{"formula": "CoSn2I6", "sg": "C2/m", "xc": "SCAN+rVV10", "remark": "doubtful: it includes the strain energy of another functional's geometry", "E_form [eV per atom]": -0.59}
{"formula": "InGa4Sb5", "sg": "Imm2", "xc": "PET-OMat-S (machine-learned potential)", "E_form [eV per atom]": -0.13}
{"formula": "Sc3SeS2", "sg": "Cmcm", "xc": "r2SCAN-L", "E_form [eV per atom]": -1.88}
{"formula": "ZrTiZnGa", "sg": "I-4m2", "xc": "HSE06 hybrid DFT", "E_form [eV per atom]": -0.38}